DFT results

melt-quenched amorphous InGaZnO$_4$ (quench rate 3 K/ps), O atom (bonded to 3 In and 1 Ga; 3.07 Å from the defect) at an O vacancy holding one H (charge +1; as H on metal; the missing O was bonded to 3 In; nearest metals In at 1.9 Å, In at 2.2 Å, In at 2.3 Å, Ga at 2.9 Å and Ga at 3.5 Å) by HSE06 on r2SCAN geometries (remark: such values missed their lab check; a learned potential made the glass) => quadrupole coupling C_Q of ¹⁷O 1.91 MHz